First-principles data

When CuNi2Au3Ag3In6 (R3) is calculated with BLYP (remark: doubtful: it includes the strain energy of another functional's geometry), the mixing enthalpy with respect to P3m1 NiAuAgIn2 and P3m1 CuAuAgIn2 is -4.598 meV atom⁻¹.